Simulation summary

PBEsol predicts that KAgAl2S4 (#121) has a CBM effective mass of 0.27 m0. vdW-DF3-opt2 predicts that BeZnGe2As4 (I-4) has a CBM effective mass of 0.20 m0. r2SCAN predicts that In2GaAl2As5 (#119) has a CBM effective mass of 0.07 m0. r2SCAN predicts that YLuNb2O8 (#5) (remark: doubtful) has a CBM effective mass of 1.71 m0. r²SCAN-L predicts that MgHgS2 (Pmn21) has a CBM effective mass of 0.23 m0. LDA predicts that SrHOBr (P63mc) has a CBM effective mass of 0.33 m0. LDA gives Ba3Ca3Bi2SbH3 (R32) a CBM effective mass of 0.26 m0. r2SCAN gives InSbTeO6 (#149) a CBM effective mass of 0.29 m0. MVS predicts that LiLuSeTe (#156) has a CBM effective mass of 0.73 m0. r2SCAN gives Rb2ThBr2I4 (#12) (remark: doubtful) a CBM effective mass of 5.36 m0. LDA predicts that BiSb3S2Te4 (#160) (remark: doubtful: the gap is so narrow that the bands may be inverted) has a CBM effective mass of 0.17 m0. PBEsol predicts that NaBeP (#187) has a CBM effective mass of 0.39 m0. r2SCAN gives In2SSe2 (#109) a CBM effective mass of 0.24 m0. r2SCAN predicts that Sn2PbSiO8 (#35) has a CBM effective mass of 0.20 m0. vdW-DF3-opt2 gives Ca2Au2SeTeF2 (#99) (remark: doubtful: the gap is so narrow that the bands may be inverted) a CBM effective mass of 0.17 m0. PBEsol predicts that Ba4SiGeS4Se4 (Pm) has a CBM effective mass of 0.56 m0. r2SCAN predicts that Cs2RbI3 (#164) has a CBM effective mass of 0.35 m0. TASK gives Ga2Al4Sb3As3 (#25) a CBM effective mass of 0.19 m0. PBEsol predicts that Li6TePo2 (#71) (remark: doubtful) has a CBM effective mass of 0.34 m0. GLLB-SC gives Ca2ZrSnN4 (#10) (remark: doubtful) a CBM effective mass of 0.46 m0. LDA gives Ca2MnI6 (#162) (remark: doubtful) a CBM effective mass of 4.99 m0. LDA predicts that Rb2Sn2PSb (#156) has a CBM effective mass of 0.65 m0. AM05 predicts that In2S2Te (#109) has a CBM effective mass of 0.24 m0. LDA gives NaInTiF6 (P312) (remark: doubtful) a CBM effective mass of 4.25 m0.